First-principles data

Na2S4SiSr (No. 112)
functional: SCAN
remark: doubtful: it includes the strain energy of another functional's geometry
ΔE relative to the I-42m configuration: 117.3 meV per atom